| formula | case | method | remark | segregation energy from interstitial solution in bulk molybdenum to the energetically most favourable site (negative if bound) [eV] |
|---|---|---|---|---|
| N segregated at the Σ5 (310)[001] symmetric tilt grain boundary in bcc Mo | one solute atom per 0.78 nm² | RPBE | the same calculation in r2SCAN missed its lab check | -1.70 |